HSE06 hybrid DFT predicts that Ru(i) in monoclinic HfO2 (net spin 0 μB at charge 0 and 1 μB at charge -1, in a metastable form at charge 0) (remark: a lower electronic state was found; one charge is never the lowest (negative U); such energies were too low in their lab check) has a vertical photoionization energy (electron release from charge -1) of 2.84 eV.